Simulation summary

When a neutral zinc-site vacancy (site 3 of 4) in Cd3Zn4O7 in Cm (calculated in a cell of 28 atoms) is calculated with hybrid DFT (HSE06), the calculated ε(lowest unoccupied) − ε(highest occupied) is 0.389 eV, the total magnetic moment per cell is 2 μB and the maximum site-projected spin moment is 0.670 μB. When La5As4S in I4/mmm is calculated with DFT (PBEsol), the electronic DOS in a window of about ±0.2 eV centered on the Fermi energy is 0.240 states/eV per atom, the G_H is 42.92 GPa, the E_Hill is 108.0 GPa, the C11 is 128.2 GPa, the C12 is 72.08 GPa and the C13 is 22.99 GPa. When Sb substituting for Ti in MgTiF6 in R-3 (1 in 4) is calculated with DD-r2SCANH, the calculated width of the largest electronic gap close to E_F is 5.423 eV, the calculated ε(lowest unoccupied) − ε(highest occupied) is 4.513 eV, the total magnetic moment per cell is 1 μB and the maximum site-projected spin moment is 0.272 μB. We ran DFT (r2SCAN) on a neutral native rhodium interstitial in Cs3RhF6 in R-3 (calculated in a cell of 30 atoms) and found that its total magnetic moment per cell is 1 μB and its maximum site-projected spin moment is 0.970 μB. We ran DFT (r2SCAN) on the (100) La2YSb2 surface in P4/mbm (thickness t = 12.5 Å) (remark: doubtful: it includes the strain energy of another functional's geometry) and found that its surface energy γ is 1.22 J m⁻². We ran DFT (r2SCAN) on Ni4Zn in R-3m and found that its electronic DOS in a window of about ±0.4 eV centered on the Fermi energy is 1.002 states/eV per atom, its degree of spin polarisation around E_F is -63.98 % and its maximum site-projected spin moment is 0.797 μB. When a (11-20) film of Rb2YScS4 (about 8 Å thick) is calculated with MS0, the VBM depth below vacuum is 4.61 eV. We ran r2SCAN+D3(BJ) on the (100) TaAsO5 surface in P4/n (thickness t = 13.3 Å) and found that its VBM depth below vacuum is 8.25 eV.